Crystal & Symmetry & Case & Method & Remark & Result \\
\hline
Hf₃PtZn₂ & P3̄m1 & - & r²SCAN+D3(BJ)-ATM & - & energy of formation -0.44 eV per atom \\
La₂In₃Sn & Cm & - & GGA-PBEsol & - & lowest optical phonon at the zone centre (negative if imaginary) 52.19 cm⁻¹; electron-phonon coupling constant λ 0.348; electrons' mean free path at 300 K 5.509 nm \\
CaLaNi & Cmcm & - & BEEF-vdW & - & volume 30.0 Å³ per atom \\
In₂Ga₃BP₆ & Pmm2 & - & r²SCAN & - & lowest optical phonon at the zone centre (negative if imaginary) 52.25 cm⁻¹ \\
Ti₂PdPtZn₂In₂ & P4̄m2 & - & LDA & - & density of states within about 0.2 eV of the Fermi level 0.533 states/eV per atom \\
Mo₃Rh₂Pt & P4/mmm & - & r²SCAN & - & energy of formation -0.22 eV per atom \\
Nb₂Pd & P4/nmm & - & WC & - & computed band gap 0.00 eV \\
InGa₂BSb₃P & Cm & on the lattice of InGa2BAs3P & r²SCAN & without LO-TO splitting & top optical phonon 684 cm⁻¹ \\
Ge₂BiInSe₅ & Cm & - & GGA-PBEsol & - & density 6.256 g/cm³; mean distance to the nearest neighbour 2.635 Å; lattice constant a 12.42 Å; lattice constant b 5.685 Å; lattice constant c 8.856 Å; β of the conventional cell 132.8 ° \\
phosphorus pentaselenide & Fdd2 & - & r²SCAN & - & computed band gap 1.67 eV \\
Sn₅Ge₄Pb₃ & P3m1 & - & GGA-PBEsol & - & density of states within about 0.4 eV of the Fermi level 0.215 states/eV per atom; shear modulus (Hill average) 20.57 GPa; Young's modulus (Hill average) 53.24 GPa; elastic constant C11 70.95 GPa; elastic constant C12 29.09 GPa; elastic constant C13 26.11 GPa \\
B₅N₄P & I4̄m2 & - & GGA-PBEsol & without LO-TO splitting & top optical phonon 1154 cm⁻¹ \\